Calculated properties

Calculations on a shorted capacitor of polar (Pca21) Hf0.5Zr0.5O2 (111) between Ru(0001) electrodes (6 cation planes thick, ordered alloy, hcp Ru strained to fit the film, abrupt single-domain model, polarization counted from cubic fluorite, with Sr in place of all the outermost cations and 1 O removed for each outermost cation at its top interface, polarized away from the top interface, polarity named as it started, at the interface that the polarization points toward) with r2SCAN+rVV10 (remark: not checked against measurements; the film didn't stay uniform, so its phase and any polarization are only the starting ones) yield an O(film)–Ru(electrode) contacts per unit interface area of 6.6 per nm², a shortest distance from a film oxygen atom to an electrode ruthenium atom of 2.04 Å, a mean contact distance between the film's oxygen and the electrode's ruthenium atoms of 2.08 Å, a Zr(film)–Ru(electrode) contacts per unit interface area of 17.7 per nm², a shortest distance from a film zirconium atom to an electrode ruthenium atom of 2.99 Å and a mean contact distance between the film's zirconium and the electrode's ruthenium atoms of 3.43 Å. Calculations on a short-circuited RuO2(100)/Hf0.5Zr0.5O2(001)/RuO2(100) capacitor with a polar Pca2_1 film and O-terminated electrodes (8 cation planes thick, ordered alloy, rutile RuO2 strained to fit the film, abrupt single-domain model, polarization counted from cubic fluorite, with 1 O removed for each outermost cation at its top interface, polarized toward the top interface, at the interface that the polarization points away from) with r2SCAN+rVV10 (remark: not checked against measurements; an electrode reconstructed; the film reconstructed here) yield an O(film)–Ru(electrode) contacts per unit interface area of 7.6 per nm², a shortest distance from a film oxygen atom to an electrode ruthenium atom of 1.82 Å, a mean contact distance between the film's oxygen and the electrode's ruthenium atoms of 1.91 Å, a Hf(film)–O(electrode) contacts per unit interface area of 6.3 per nm², a shortest distance from a film hafnium atom to an electrode oxygen atom of 2.12 Å and a mean contact distance between the film's hafnium and the electrode's oxygen atoms of 2.35 Å.